Calculated properties

When AuAg4Sn in #12 is calculated with MACE-MPA-0 (machine-learned potential), the average volume per atom is 19 Å³/atom.
We ran r2SCAN+rVV10 on CaMg2Ag4 in #139 and found that its average volume per atom is 20 Å³/atom.